Compound & Space group & Theory & Resistivity at 300 K of a square wire 8 nm wide in r2SCAN, with any correction for spin-orbit coupling [μΩ cm] & Drude lifetime of the electrons at 300 K in r2SCAN, with any correction for spin-orbit coupling [fs] & Phonon-limited resistivity at 77 K by Ziman's formula in r2SCAN, with any correction for spin-orbit coupling [μΩ cm] & Plasma energy in r2SCAN, with any correction for spin-orbit coupling [eV] & Rise of the phonon-limited resistivity with temperature at 300 K in r2SCAN, with any correction for spin-orbit coupling [% per K] & Ratio of the highest to the lowest resistivity by direction in r2SCAN, with any correction for spin-orbit coupling \\
\hline
hexagonal CaNi$_2$Al & P6$_3$/mmc, hexagonal & DFT-r2SCAN & 14.0 & 14.5 & 1.70 & 5.56 & 0.364 & 4.48 \\